Calculated properties

We ran DFT (r2SCAN) on a neutral phosphorus monovacancy (next to 4 In) in In4AlP2As3 [Imm2, #44] (cell size N_atoms = 30) and found that its average nearest-neighbor outward relaxation at the defect site is -0.267 Å and its maximum host-atom displacement Δr_max is 0.314 Å.
We ran DFT (r2SCAN) on a neutral Rh-on-Al antisite (14-fold site) in Rh3Ni3Cu2Al8 [P4/mmm] (32-atom cell) and found that its average nearest-neighbor outward relaxation at the defect site is 0.038 Å and its maximum host-atom displacement Δr_max is 0.168 Å.
We ran DFT (r2SCAN) on a neutral arsenic monovacancy (site 2 of 2) in In5As3S3 [Pm, #6] (cell size N_atoms = 33) and found that its average nearest-neighbor outward relaxation at the defect site is -0.095 Å and its maximum host-atom displacement Δr_max is 1.007 Å.
We ran DFT (r2SCAN) on a neutral magnesium-on-calcium antisite defect in Ca3Mg2Au3 [P63/mcm, #193] (cell size N_atoms = 32) and found that its average nearest-neighbor outward relaxation at the defect site is -0.106 Å and its maximum host-atom displacement Δr_max is 0.114 Å.
We ran DFT (r2SCAN) on a neutral hafnium-on-tungsten antisite defect in HfTa2WSi2 [Fmm2, #42] (cell size N_atoms = 36) and found that its average nearest-neighbor outward relaxation at the defect site is 0.017 Å and its maximum host-atom displacement Δr_max is 0.087 Å.
When a neutral selenium-on-sulfur antisite defect (site 2 of 4) in Hf3TaS4Se4 [Cm, #8] (cell size N_atoms = 24) is calculated with r2SCAN+D3(BJ), the average nearest-neighbor outward relaxation at the defect site is 0.029 Å and the maximum host-atom displacement Δr_max is 0.041 Å.
When a neutral aluminum-on-copper antisite defect (next to 4 Al, 6 Cu and 2 Ni) in NiCu5Al2 [P4/mmm, #123] (cell size N_atoms = 32) is calculated with DFT (r2SCAN), the average nearest-neighbor outward relaxation at the defect site is 0.015 Å and the maximum host-atom displacement Δr_max is 0.129 Å.
We ran DFT (r2SCAN) on a neutral cobalt-on-silicon antisite defect in Co7Ge2Si2 [P-6m2, #187] (cell size N_atoms = 33) and found that its average nearest-neighbor outward relaxation at the defect site is 0.022 Å and its maximum host-atom displacement Δr_max is 0.071 Å.